{"formula": "near-interface H interstitial at HfO2 on GaN(0001)", "case": "defect 2.5 Å deep in GaN from interface 1, gallium face (0001) in contact with HfO2, attached to 1 N when its charge is +1 and 3 Ga when it is -1", "xc": "HSE", "remark": "one site in one model; this method missed its lab check; includes rebonding", "ΔQ (+1/-1) [amu^½ Å]": 4.6}
{"formula": "zinc-blende AlAs", "case": "vanadium atom occupying an aluminum lattice site, total magnetization (μB): 2 for q = 0, 3 for q = -1", "xc": "r²SCAN", "ΔQ (0/-1) [amu^½ Å]": 2.18, "largest atom displacement on changing charge state, 0/-1 [Å]": 0.17}
{"formula": "Ge on Si's site near the interface of HfO2/SiO2 on Si(001)", "case": "1.2 Å into the amorphous SiO2 from interface 2, the first interface of SiO2 with HfO2, at a site bonded to 4 O", "xc": "HSE", "remark": "one site in one model; includes a wider rearrangement of the stack; this method missed its lab check; includes rebonding", "ΔQ (0/-2) [amu^½ Å]": 16.4}
{"formula": "monoclinic ZrO2", "case": "nitrogen atom occupying an oxygen lattice site (NO), 3-fold Zr-coordinated O site, mean distance 2.09 Å, total magnetic moment 0 μB for q = +3 and 1 μB for q = +2, metastable configuration for q = +2", "xc": "HSE", "remark": "one charge is never the lowest (negative U); the spin is unsure", "ΔQ (+3/+2) [amu^½ Å]": 4.96, "largest atom displacement on changing charge state, +3/+2 [Å]": 0.86}
{"formula": "monoclinic HfO2", "case": "tungsten atom occupying a hafnium lattice site complexed with hydrogen in an interstitial position (W_Hf–H_i), total magnetization (μB): 1 for q = -2, 0 for q = -3", "xc": "HSE", "ΔQ (-2/-3) [amu^½ Å]": 2.45, "largest atom displacement on changing charge state, -2/-3 [Å]": 0.22}
{"formula": "C", "sg": "Fd-3m", "case": "tungsten at a substitutional site (WC), total magnetization (μB): 2 for q = 0, 1 for q = -1", "xc": "r²SCAN", "ΔQ (0/-1) [amu^½ Å]": 0.19, "largest atom displacement on changing charge state, 0/-1 [Å]": 0.01}
{"formula": "missing O atom near the interface of a HfO2 film on Ge(001)", "case": "0.4 Å into the amorphous HfO2 from interface 1, the upper (001) face of Ge against HfO2, at a site bonded to 2 Ge + 1 Hf", "xc": "HSE", "remark": "one site in one model; one charge is only metastable; this method missed its lab check; includes rebonding", "ΔQ (0/-2) [amu^½ Å]": 26.2}
{"formula": "4H-SiC", "case": "aluminum atom occupying a silicon lattice site complexed with hydrogen in an interstitial position (Al_Si–H_i), at a cubic (k) Si lattice site, total spin moment 1 μB in the -1 charge state and 0 μB in the -2 charge state", "xc": "r²SCAN", "remark": "one charge is never the lowest (negative U); the pair isn't bound at some charges", "ΔQ (-1/-2) [amu^½ Å]": 1.07, "largest atom displacement on changing charge state, -1/-2 [Å]": 0.22}
{"formula": "wurtzite ZnO", "sg": "P63mc", "case": "C on O's site, net spin 0 μB at charge +6 and 1 μB at charge +5, in a metastable form at charge +6", "xc": "HISS", "remark": "one charge is never the lowest (negative U); an unsure charge correction", "ΔQ (+6/+5) [amu^½ Å]": 10.70, "largest atom displacement on changing charge state, +6/+5 [Å]": 0.88}
{"formula": "zinc-blende GaAs", "sg": "F-43m", "case": "boron atom occupying a gallium lattice site complexed with an arsenic vacancy (BGa–VAs), M_tot = 0 μ_B at q = +1, M_tot = 1 μ_B at q = 0, metastable state at q = 0", "xc": "HSE", "ΔQ (+1/0) [amu^½ Å]": 1.57, "largest atom displacement on changing charge state, +1/0 [Å]": 0.18}
{"formula": "alpha-quartz SiO2", "sg": "P3221", "case": "fluorine atom occupying an oxygen lattice site complexed with an oxygen vacancy (FO–VO), total magnetization (μB): 0 for q = +1, 1 for q = 0", "xc": "r²SCAN", "ΔQ (+1/0) [amu^½ Å]": 4.68, "largest atom displacement on changing charge state, +1/0 [Å]": 0.75}
{"formula": "hafnon (HfSiO4)", "case": "vanadium atom occupying a hafnium lattice site, total magnetization (μB): 0 for q = +1, 1 for q = 0", "xc": "r²SCAN", "ΔQ (+1/0) [amu^½ Å]": 1.60, "largest atom displacement on changing charge state, +1/0 [Å]": 0.09}